First-principles data

In4La2CaSr (space group R-3m), silver incorporated on the indium sublattice (Ag_In) (14-fold site), 1 in every 16 substituted
functional: r2SCAN-L
D(E) averaged from about 0.4 eV below to about 0.4 eV above E_F: 0.669 states/eV per atom

Sn2Au2CuAg (space group Cmme)
functional: vdW-DF-C09
D(E) averaged from about 0.4 eV below to about 0.4 eV above E_F: 0.321 states/eV per atom

Nb5MoSn2 (space group P-4m2), neutral Nb vacancy (site 1 of 2), 32-atom cell
functional: HSE06 hybrid DFT
D(E) averaged from about 0.4 eV below to about 0.4 eV above E_F: 0.656 states/eV per atom

gamma′-AlPt3, silicon incorporated on the aluminum sublattice (Si_Al), 1 in every 8 substituted
functional: HSE06 hybrid DFT
D(E) averaged from about 0.4 eV below to about 0.4 eV above E_F: 0.465 states/eV per atom

Sc3Zn2Ga (space group P-3m1), Zr substituting for Sc (8-fold site), 1 in 18
functional: HSE06 hybrid DFT
D(E) averaged from about 0.4 eV below to about 0.4 eV above E_F: 0.490 states/eV per atom

FeRh2Se4 (space group P-1)
functional: r2SCAN meta-GGA
D(E) averaged from about 0.4 eV below to about 0.4 eV above E_F: 0.334 states/eV per atom
maximum spin magnetic moment on a single atom: 3.293 μB

AuRh2La5 (space group Fmmm), ruthenium incorporated on the rhodium sublattice (Ru_Rh), 1 in every 8 substituted
functional: r2SCAN meta-GGA
D(E) averaged from about 0.4 eV below to about 0.4 eV above E_F: 1.019 states/eV per atom

Ti6CuAl (space group P-6m2)
functional: r2SCAN+D3(BJ)-ATM
D(E) averaged from about 0.4 eV below to about 0.4 eV above E_F: 1.201 states/eV per atom

ScTaFe4 (space group F-43m), neutral C interstitial, 24-atom cell
functional: r2SCAN meta-GGA
D(E) averaged from about 0.4 eV below to about 0.4 eV above E_F: 0.563 states/eV per atom
spin polarisation in the vicinity of the Fermi level: -7.14 %
total spin magnetic moment of the cell: 28.41 μB
maximum spin magnetic moment on a single atom: 2.546 μB

Zn4La2MgSi3 (space group P-4m2)
functional: HSE06 hybrid DFT
D(E) averaged from about 0.4 eV below to about 0.4 eV above E_F: 0.247 states/eV per atom
G_Hill: 54.01 GPa
Young's modulus (Voigt–Reuss–Hill average): 131.8 GPa
C11: 143.9 GPa
C12: 39.40 GPa
C13: 51.58 GPa

W2NbZrN4 (space group P-6m2), neutral tungsten-on-niobium antisite (W_Nb), 32-site supercell
functional: HSE06 hybrid DFT
D(E) averaged from about 0.4 eV below to about 0.4 eV above E_F: 0.231 states/eV per atom

Ta4V2Si5 (space group C2/c)
functional: HSE06 hybrid DFT
D(E) averaged from about 0.4 eV below to about 0.4 eV above E_F: 0.406 states/eV per atom